Calculated properties

cubic CuPd2Sn (space group Fm-3m) by BEEF-vdW => cell volume per atom 16 Å3/atom
cubic NaCdIrH6 (space group F-43m) by r2SCAN (remark: without LO-TO splitting) => highest phonon wavenumber at q = 0 (without LO–TO splitting) 2140 cm⁻¹